Task: estimate the DFT (r2SCAN) result for rhombohedral Ba₄SrCa₂ (space group R3̄m, rhombohedral).
Answer: formation energy 0.0 eV/atom

Q: What does DFT (r2SCAN) give for a neutral Ra vacancy in NaRaIrH6 (space group F-43m) (36-atom cell)?
A: The total spin magnetic moment of the cell is 2 μ_B and the maximum local spin moment is 0.203 μ_B.

Q: What does DFT (r2SCAN) give for orthorhombic ordered CsMg₀.₅Cd₀.₅Sb₀.₇₅As₀.₂₅ (space group Fmm2, orthorhombic)?
A: The formation energy is -0.6 eV/atom.

Task: estimate the r²SCAN-L result for orthorhombic ZrSnTe₄ (space group Imma, orthorhombic).
Answer: DOS within ~0.4 eV of E_F 0.482 states/eV per atom

Q: What does hybrid DFT (HSE06) give for the (010) facet of orthorhombic La₂In (space group Pnma, orthorhombic) (11.1 Å film)?
A: The computed band-gap energy is 0.0 eV.

Task: estimate the DFT (r2SCAN) result for trigonal La₂Pd₆B (space group P3̄m1, trigonal).
Answer: lattice constant a 5.861 Å and lattice constant c 5.364 Å

Q: What does PBEsol+DMFT give for Sc2RuIr (space group Fm-3m)?
A: The largest local d moment surviving at long times in the paramagnet is 0.053 μ_B, the largest instantaneous d-electron local moment is 1.420 μ_B and the quasiparticle mass enhancement is 1.042.

Q: What does WC give for the (001) facet of tetragonal InSn₂ (space group I4/mmm, tetragonal) (14.7 Å film)?
A: The surface energy γ is 0.5 J m-2.

Q: What does rSCAN give for MnSnNi6 (space group Fm-3m) (remark: doubtful: it includes the strain energy of another functional's geometry)?
A: The formation energy is -0.1 eV/atom.

Q: What does HSEsol give for the (10-11) surface of CaHfO3 (space group R-3) (9.1 Å film) (remark: doubtful: it includes the strain energy of another functional's geometry)?
A: The surface energy γ is 1.4 J m-2.

Q: What does DFT (r2SCAN) give for arsenic-site bismuth (Bi_As) (8-fold site) in monoclinic tungsten diarsenide (space group C2/m, monoclinic) (1 in 24)?
A: The lattice constant a is 9.152 Å, the length of lattice vector b is 3.374 Å, the lattice constant c is 7.739 Å, the average distance from the impurity site to the 8 nearest atoms is 2.915 Å and the atomic volume change ΔΩ/Ω_0 is 1.697 %.

Q: What does PET-OMat-S (machine-learned potential) give for a neutral Mn vacancy in CaMnNiP2 (space group I-4m2) (25-atom cell, from the pure elements)?
A: The E_f is 0.8 eV.

Q: What does hybrid DFT (HSE06) give for the (110) facet of tetragonal Fe₄Ir (space group I4/m, tetragonal) (13.7 Å film) (remark: doubtful: it includes the strain energy of another functional's geometry)?
A: The surface energy γ is 2.1 J m-2.

Task: estimate the HSEsol result for the (100) surface of CaHfS3 (space group Pnma) (10.4 Å film).
Answer: conduction band minimum below the vacuum level 4.1 eV

Q: What does SevenNet-0 (machine-learned potential) give for oxygen-site fluorine (F_O) (next to 2 Sn) in trigonal Ba₃ScSn₂O₉ (space group P3̄m1, trigonal) (1 in 18)?
A: The energy of substitution is -2.8 eV.

Task: estimate the DFT (PBEsol) result for rhombohedral CuInO₃ (space group R3m, rhombohedral).
Answer: formation energy -1.0 eV/atom

Task: estimate the DFT (r2SCAN) result for boron-site aluminum (Al_B) in triclinic Ga₅BAs₆ (space group P1, triclinic) (1 in 4).
Answer: lattice constant a 3.927 Å, length of lattice vector b 6.817 Å, lattice constant c 10.39 Å, average distance from the impurity site to the 4 nearest atoms 2.497 Å and atomic volume change ΔΩ/Ω_0 1.702 %

Q: What does TM give for the (110) facet of tetragonal Mg₄RhNi (space group P4/mmm, tetragonal) (4.4 Å film)?
A: The workfunction is 3.8 eV.

Q: What does BEEF-vdW give for the (11-20) surface of O3-NaTiS2 (space group R-3m) (10.4 Å film) (remark: doubtful: it includes the strain energy of another functional's geometry)?
A: The surface energy γ is 0.6 J m-2.

Task: estimate the PET-OMAD-S (machine-learned potential) result for rhombohedral KLiTlSb (space group R3m, rhombohedral).
Answer: atomic volume 31 Å³/atom

Q: What does DFT (PBEsol) give for B19 TiPd (space group Pmma)?
A: The DOS within ~0.4 eV of E_F is 1.174 states/eV per atom.

Q: What does DFT (PBEsol) give for the (101̄0) facet of hexagonal Mg₅Cu (space group P6̄2m, hexagonal) (4.6 Å film)?
A: The computed band-gap energy is 0.0 eV.

Q: What does PET-OMat-S (machine-learned potential) give for aluminum-site zinc (Zn_Al) (site 3 of 3) in orthorhombic Ca₂Ag₄Al₅ (space group Fmmm, orthorhombic) (1 in 15)?
A: The energy of substitution is 0.0 eV.

Task: estimate the OFR2 result for a neutral sulfur vacancy (V_S) (site 2 of 4) in hexagonal ZrWMo₂S₈ (space group P6̄m2, hexagonal) (36-atom cell).
Answer: DOS within ~0.4 eV of E_F 0.167 states/eV per atom